crystal  space group  system  theory  remark  result
RuNi3Si4  Pm  +1% biaxial strain in the (001) plane  GFN1-xTB (tight binding)  -  volume 14 Å³/atom
Pt2Ni5  R-3m  spins ferromagnetic  PBEsol  -  magnetic moment 0.5 μB/atom
Hf₂ZrS₆  -  nanosheet, isotropic in-plane strain of +1.5%  PBEsol  -  hole mass (harmonic mean over directions) 0.246 m_e; energy relative to the unstrained cell 4.584 meV/atom; mean in-plane stress, positive in tension 1.368 N/m
Y₄Ti₃SnO₁₄  R-3m, No. 166  -  r2SCAN  -  lattice constant a 7.205 Å; lattice constant c 17.62 Å; density 5.296 g/cm³; mean distance to the nearest neighbour 2.031 Å; shortest distance from Sn to its first shell of neighbours 2.049 Å; longest distance from Sn to its first shell of neighbours 2.049 Å
Sc₂In₂AlN₅  I4mm, No. 107  +1.6% axial strain in the [001] direction  PBE  -  mean transverse strain -0.423 %
ZrBeSi  P6₃/mmc, No. 194  (11-20) in-plane biaxial strain of -3%, no out-of-plane cell relaxation  PBEsol  -  mean distance to the nearest neighbour 2.296 Å; shortest distance from Zr to its first shell of neighbours 2.691 Å; longest distance from Zr to its first shell of neighbours 2.753 Å
Sr₂ZrPbO₆  P4/mmm, No. 123  -  MACE-MPA-0+D3(BJ) (machine-learned potential)  -  bulk modulus 137 GPa
half-Heusler ThPtSn  -  -  AM05  -  theoretical band gap 0.7 eV
AlBNP  P-6m2  at 4 GPa  PBE+D3(BJ)  -  volume 13 Å³/atom
IrNi₅Cu₂Al₈  Cmmm, No. 65  (001)-plane biaxial strain: +1%  PBEsol  -  volume 12 Å³/atom
InAlAsSb  R3m, No. 160  (0001)-plane biaxial strain: -3.6%  PBE  without LO-TO splitting  highest zone-center phonon 343 cm-1
InAlN2  P3m1  on the lattice of InGaN2  PBEsol  -  lowest optical phonon at the zone centre (negative if imaginary) 145.9 cm⁻¹